{"compound": "aqueous cleavage of the Si-N bond of Si(OPO(OH)2)(OH)2-NHSiH3 (a cluster model of nitride in phosphoric acid) by OH⁻ with N(CH3)4⁺", "system": "3 additional explicit water molecules, 1 M preassociated etchant, alternative associative pathway, not the lowest path found", "method": "PBE0-D3(BJ)/SMD//B3LYP-D4", "remark": "this method missed its lab check; ωB97M-V's Si-N barriers are far below those from measured etch rates", "Gibbs energy barrier at 25 °C (largest rise from the reactants or any minimum reached first) [kJ/mol]": 65.5}
{"compound": "reaction CH* → C* + H* on Al-terminated Al3Ti(110) precovered with 10.7 C per nm²", "system": "lateral cell area: 1.4 nm²", "method": "RPBE//rev-vdW-DF2", "remark": "the surface itself rearranges; the layer rearranges into a lower form than its reference; an adsorbed state may be short-lived; the layer has a lower arrangement that the search missed; counts from the reactant's rearranged layer; may include a further rebuilding of the surface", "activation barrier from the adsorbed reactant [eV]": 1.39}
{"compound": "interstitial H near the interface of amorphous La2O3 on amorphous HfO2", "system": "0.7 Å into the amorphous La2O3 from interface 1, bonded to 1 O at charge +1, bonded to 1 Hf + 2 La at charge -1, Fermi level at the VBM of amorphous La2O3, against H2 molecules", "method": "hybrid DFT (HSE06)", "remark": "one site in one model; not checked against measurements", "formation energy (charge 0) [eV]": 2.30}
{"compound": "W/Rh(111) (single W adatom, 0.25 ML C)", "method": "RPBE", "remark": "not checked against measurements; the adatom is metastable, as it's lower once it enters or rearranges the surface; it may sink or react before it hops; the added element's arrangement is assumed", "hopping diffusion barrier in the easiest direction [eV]": 1.249}
{"compound": "formation of RuH(CH2CHCH2)2Cl from Ru(CH2CHCH2)2 and HCl by gas-phase oxidative addition", "method": "CCSD(T)//ωB97X-D3(BJ)", "remark": "the same calculation in ωB97M-V missed its lab check on transition metals' reaction enthalpies; a species has a lower, rearranged form", "reaction enthalpy at 298 K [kJ/mol]": -139.5}
{"compound": "decomposition of adsorbed Mo(NH2)(HI)I3 to adsorbed Mo(NH2)I3 and HI over the Mo/N-terminated (001) surface of β-Mo2N", "method": "harmonic transition-state theory on optB88-vdW//rev-vdW-DF2", "remark": "the same calculation in rev-vdW-DF2 missed its lab check on barriers; the program warned about an electronic state; close to its periodic image, so may depend on the cell's size; only an estimate, as no saddle converged", "log10 of the backward rate constant in s⁻¹ (300 °C, per site at unit coverages)": 6.6}
{"compound": "SiHCl2–Cl bond-breaking step SiHCl3* → SiHCl2* + Cl* on Si-terminated CoSi2(111) with 3.6 CO nm⁻² preadsorbed", "system": "lateral cell area: 1.12 nm²", "method": "r²SCAN+rVV10//rev-vdW-DF2", "remark": "not checked against measurements", "reaction energy (each species adsorbed separately) [eV]": -0.43}
{"compound": "a single Zr adatom at an A step (with a square microfacet) of Al(111)", "method": "transition-state theory on PBEsol with r²SCAN+rVV10's prefactor", "remark": "the same calculation in r2SCAN+rVV10 missed its lab check on barriers; the adatom is metastable, as it's lower once it enters or rearranges the surface", "rate per path of descending the step by a hop (25 °C) [s⁻¹]": 4.4e-11, "rate per path of descending the step by a hop (100 °C) [s⁻¹]": 1.6e-06, "rate per path of descending the step by a hop (250 °C) [s⁻¹]": 0.24, "rate per path of descending the step by a hop (400 °C) [s⁻¹]": 180}
{"compound": "reaction 5 Ti(CH3CH(CH3)O)4(g) + 3/2 Si3H8(g) → Ti5Si3(s) + 20 CH3C(CH3)O(g) + 13 H2(g) + 3/2 SiH4(g)", "method": "r²SCAN+rVV10//rev-vdW-DF2", "remark": "this method missed its lab check, putting depositions too far uphill", "electronic reaction energy [eV]": 31.78, "reaction free energy with each gas at 1 bar (200 °C) [eV]": 8.09, "reaction free energy with each gas at 1 bar (300 °C) [eV]": 3.92, "reaction free energy with each gas at 1 bar (400 °C) [eV]": -0.24}
{"compound": "a-InGaZnO (In:Ga:Zn = 2:1:1)", "system": "O atom (bonded to 3 In; 3.58 Å from the defect) at an O vacancy holding one H (charge -1; as H on metal; the missing O was bonded to 3 In and 1 Zn; nearest metals Zn at 1.7 Å, In at 1.9 Å, In at 2.0 Å, In at 2.4 Å and Ga at 3.7 Å)", "method": "HSE06 on r²SCAN geometries", "remark": "such values missed their lab check; a learned potential made the glass; it may ionize in a larger cell; metals trap two of the electrons, and in HSE06 such forms are almost never as stable as charge +1", "quadrupole coupling C_Q of ¹⁷O [MHz]": 3.86}
{"compound": "a-InGaZnO (In:Ga:Zn = 10:1:1)", "system": "O atom (of a hydroxyl; neighbours Zn at 2.05 Å (which has 5 O), In at 2.26 Å (6 O), In at 2.27 Å (6 O); H at 0.968 Å; 0.97 Å from the defect) at interstitial H (charge +1; as a hydroxyl; nearest metals Zn at 2.5 Å, In at 2.7 Å, In at 2.8 Å, In at 2.8 Å and In at 3.4 Å)", "method": "r²SCAN ΔSCF", "remark": "a learned potential made the glass; without the cell's charged background, about 0.2 eV higher per unit of positive charge", "core-level O 1s binding-energy shift (relative to its element's mean in the defect-free film) [eV]": 1.81}
{"compound": "Ru(cymene)(chd) adsorbed on Ru(0001) precovered with 5.0 O per nm²", "system": "1.59 nm² cell, chd: 1,3-cyclohexadiene, cymene: p-cymene", "method": "rev-vdW-DF2", "net Bader charge on the adsorbate [e]": 0.28, "work function change on adsorption [eV]": -1.23, "highest harmonic wavenumber of the adsorbate [cm-1]": 3111}
{"compound": "dissociation of adsorbed MoO2Cl2 into adsorbed MoOCl2 and O on Al-precovered Mo(321) (5.4 Al atoms per nm²)", "system": "lateral cell area: 1.11 nm²", "method": "harmonic transition-state theory on rev-vdW-DF2", "remark": "this method missed its lab check on clean surfaces' barriers; may be too fast, as any rise to the separated fragments isn't counted", "log10 of the reaction probability per collision from the gas (300 °C)": 0.0}
{"compound": "amorphous In-Ga-Zn oxide (In:Ga:Zn = 1:2:1)", "system": "Ga atom (with a share of the trapped electrons; neighbours O at 1.85, 1.88 and 1.89 Å; nearest metal Ga at 2.47 Å; 1.59 Å from the defect) at an O vacancy (charge 0; the missing O was bonded to 1 In and 2 Ga; nearest metals Ga at 1.6 Å, Ga at 1.6 Å, In at 2.9 Å, Ga at 3.1 Å and Zn at 3.1 Å)", "method": "DFT (r2SCAN)", "remark": "not checked against measurements; a learned potential made the glass; with the core hole its sign may differ", "initial-state Ga 1s binding-energy shift (relative to its element's mean in the defect-free film) [eV]": -0.24, "initial-state Ga 1s binding-energy shift (relative to the same atom without the defect) [eV]": 0.06}
{"compound": "ferroelectric LiTaO3", "space_group": "R3c", "system": "interstitial C", "method": "r²SCAN with HSE06 band edges", "remark": "a lower state may be missing", "zero phonon line (hole capture at charge -1) [eV]": 4.11, "relaxation energy (hole capture at charge -1) [eV]": 1.15, "mean phonon energy (hole capture at charge -1) [meV]": 89, "lower bound on the Huang Rhys factor (hole capture at charge -1)": 13.0, "classical barrier to nonradiative capture (hole capture at charge -1) [eV]": 1.90, "emission width at 300 K (hole capture at charge -1) [eV]": 0.78}
{"compound": "gaseous ZnCl(NEt2)", "system": "name: chloro(diethylamido)zinc", "method": "binary-encounter-Bethe (BEB) theory on G0W0 levels//ωB97X-D3(BJ)", "remark": "not checked against measurements", "electron-impact ionization rate coefficient (Maxwellian electrons, kT = 2 eV) [m³/s]": 5.5e-16, "electron-impact ionization rate coefficient (Maxwellian electrons, kT = 3 eV) [m³/s]": 4.1e-15, "electron-impact ionization rate coefficient (Maxwellian electrons, kT = 5 eV) [m³/s]": 2.6e-14, "electron-impact ionization rate coefficient (Maxwellian electrons, kT = 10 eV) [m³/s]": 1.4e-13}
{"compound": "zincblende gallium monoarsenide", "space_group": "F-43m", "system": "defect pair of S substituting for As and C substituting for As, charge 0, Cs symmetry, local vibrational mode: the 2nd highest of 3", "method": "DFT (r2SCAN)", "harmonic wavenumber [cm-1]": 566, "harmonic wavenumber (64-site cell, one k-point) [cm-1]": 575, "harmonic wavenumber (¹³C in place of ¹²C at the defect's C) [cm-1]": 546}
{"compound": "beta-Ga2O3", "space_group": "C2/m", "system": "Fe on Ga's site next to Zn on Ga's site, charge +2, spin 3, on the Ga site with 4 O at a mean 1.84 Å and the Ga site with 6 O at a mean 2.00 Å, about C1 symmetry, nucleus: Fe with 6 O at 1.78 to 2.16 Å, part of the defect and with the most spin", "method": "hybrid DFT (HSE06)", "remark": "transition-metal guests' couplings missed their lab check; the ground state is unsure; the orbital term is left out, and may be large", "isotropic ⁵⁷Fe hyperfine coupling a [MHz]": -11.0, "axial ⁵⁷Fe hyperfine coupling b (A∥ = a + 2b) [MHz]": 2.35}
{"compound": "Al4Sb3As", "space_group": "P-43m", "system": "Bi substituting for Al, ordered phase of the alloy", "method": "hybrid DFT (HSE06)", "remark": "spin-orbit coupling matters here, and is left out", "transition level above valence band (+1/0) [eV]": 0.58, "transition level below conduction band (+1/0) [eV]": 0.85}
{"compound": "the gas-phase dissociative ionization e⁻ + CoCp(CO)(py) → Co(CO)(py) + Cp⁺ + 2 e⁻", "system": "py: pyridine", "method": "ωB97M-V//ωB97X-D3(BJ)", "remark": "not checked against measurements; a ground state's spin is unsure", "thermochemical threshold energy at 0 K [eV]": 11.22}
{"compound": "initially bare α-quartz SiO2(0001), closed by siloxane bridges, after replacing 2.8 O per nm² by 2 Cl each", "system": "reaction O(surface) + Cl2(g) → 2 Cl(surface) + 1/2 O2(g), 1.44 nm² cell", "method": "RPBE//r²SCAN+rVV10", "remark": "not checked against measurements; a rebuilt layer, which a real surface needn't reach", "mean reaction energy (from zero up to this coverage) [eV]": 0.22}
{"compound": "reaction Si3H8* → SiH3SiH2* + SiH3* on Si-terminated IrSi(011) (axes b < a < c) precovered with 5.1 F per nm²", "system": "lateral cell area: 1.57 nm²", "method": "rev-vdW-DF2", "remark": "this method missed its lab check on clean surfaces' barriers; the surface itself rearranges; only an estimate, as no saddle converged; the clean surface's value is doubtful; further bonds break past the saddle", "energy of the transition state less that on the clean surface, both relative to the gas [eV]": -0.07}
{"compound": "gaseous ZrCl3(hfac)", "system": "name: trichloro(hexafluoroacetylacetonato)zirconium", "method": "ωB97M-V//ωB97X-D3(BJ)", "C 2p share of the extra electron's orbital in the relaxed anion [%]": 64, "O 2p share of the extra electron's orbital in the relaxed anion [%]": 21, "Zr 4d share of the extra electron's orbital in the relaxed anion [%]": 5, "F 2p share of the extra electron's orbital in the relaxed anion [%]": 4, "root-mean-square radius of the extra electron's orbital in the relaxed anion [Å]": 2.0}
{"compound": "hexagonal La2O3", "space_group": "P-3m1", "system": "Fe on La's site, net spin 5 μB at charge +4 and 4 μB at charge +3", "method": "DFT (r2SCAN)", "remark": "the same atoms are lower as another defect; the spin is unsure; may be a broken-symmetry spin state; one charge would lose its carrier to a band; the host itself traps this carrier about as well; this method missed its lab check", "transition level above valence band (+4/+3) [eV]": -0.05, "transition level below conduction band (+4/+3) [eV]": 4.28}
{"compound": "La-doped HfO2/SiO2/Si(001)", "system": "Si dangling bond (backed by two Si and one O) with added F (charge 0; 0.2 Å into the amorphous SiO2 from the Si/SiO2 interface at the channel's lower face; nearest its centre are F at 0.8 Å, Si at 0.8 Å and O at 2.0 Å) in a stack", "method": "PBEsol on HSE06 geometries", "remark": "atoms' shifts narrowly missed their lab check; one small model of the interface", "initial-state Si 2p binding-energy shift caused by the defect (mean over 2 atoms 4.4 Å from the defect's centre) [eV]": 0.00, "initial-state Si 2p binding-energy shift caused by the defect (one atom 4.7 Å from the defect's centre) [eV]": 0.02}
{"compound": "bare (-111) surface of monoclinic HfO2", "system": "C atom (bonded to O and 2 C, and to O of the surface) of intact adsorbed acetone, θ = 0.76 nm⁻²", "method": "HSE06 ΔSCF on r²SCAN+rVV10 geometries", "remark": "not checked against measurements; a bond of the surface opens", "core-level C 1s binding-energy shift (relative to C bonded to O and 2 C in gaseous acetone) [eV]": -1.02}
{"compound": "Si diffusion along the coincidence interface of Al(111) with Ti-terminated TiN(111)", "system": "matched at 13:12 surface cells, rotated by 16.1°, TiN strained by -1.7% and -1.7%", "method": "DFT (r2SCAN)", "remark": "this method missed its lab check; an idealized interface; may depend on the cell's width", "activation energy in the easiest direction minus the bulk's [eV]": 0.19, "activation energy in the easiest direction minus the bulk's, plus the segregation energy [eV]": -0.44}
{"compound": "bulk MnCl2", "space_group": "R-3m", "system": "etch reaction MnCl2(s) + 2 CH3SH(g) → Mn(SCH3)2(g) + 2 HCl(g)", "method": "ωB97M-V//r²SCAN+rVV10", "remark": "only r2SCAN+rVV10 has a lab check's verdict", "overall reaction energy per atom removed [eV]": 4.05}
{"compound": "Hf(CH3O)Cl3 + CH3OH → Hf(CH3O)2Cl2 + HCl (gas-phase protonolysis)", "method": "transition-state theory with Eckart tunneling on ωB97M-V//ωB97X-D3(BJ)", "remark": "this method missed its lab check on rates", "log10 of the rate constant in cm³ molecule⁻¹ s⁻¹ (100 °C, high-pressure limit)": -15.2, "log10 of the rate constant in cm³ molecule⁻¹ s⁻¹ (200 °C, high-pressure limit)": -14.9, "log10 of the rate constant in cm³ molecule⁻¹ s⁻¹ (300 °C, high-pressure limit)": -14.8, "log10 of the rate constant in cm³ molecule⁻¹ s⁻¹ (400 °C, high-pressure limit)": -14.6}
{"compound": "interstitial O near the interface of amorphous HfO2 on amorphous InGa3Zn2O8", "system": "0.3 Å into the amorphous InGa3Zn2O8 from interface 1, bonded to 1 O + 2 Zn at charge +1, bonded to 2 Hf + 2 Zn at charge -2, Fermi level at the VBM of amorphous InGa3Zn2O8, against O2 molecules", "method": "DFT (r2SCAN)", "remark": "one site in one model; includes a wider rearrangement of the stack; not checked against measurements", "formation energy (charge -1) [eV]": 1.94, "formation energy (charge -2) [eV]": 2.71}
{"compound": "W/o-Hf0.5Zr0.5O2/W stack in short circuit ((001)-oriented Pca2_1 film, (110)-oriented metal)", "system": "8 cation planes thick, ordered alloy, bcc W strained to fit the film, abrupt single-domain model, polarization counted from cubic fluorite, with 1 O added for each outermost cation at its top interface, at the bottom electrode", "method": "TASK on r²SCAN+rVV10 geometries", "remark": "the same calculation in r2SCAN+rVV10 missed its lab check; includes any change in the interface's bonding", "change in the electron barrier on polarization switching (pointing away from the electrode minus toward it) [eV]": -0.62}
{"compound": "O-vacancy defect near the interface of an amorphous HfO2 film on amorphous Al2O3", "system": "site with 1 Al and 2 Hf neighbors in amorphous HfO2, 0.9 Å away from interface 1", "method": "DFT (r2SCAN)", "remark": "one site in one model; shallow levels aren't counted; the defect moves or rebonds away from this site; a lower structure may be missing", "stable charge with the Fermi level at the VBM of amorphous HfO2 [e]": 2, "stable charge with the Fermi level at the CBM of amorphous HfO2 [e]": 0.00}